- TbH₃ (space group Pm3̄n), element: H: r2SCAN meta-GGA (remark: 4f moments left out) change of the cell's net moment with one H atom removed 0.00 μB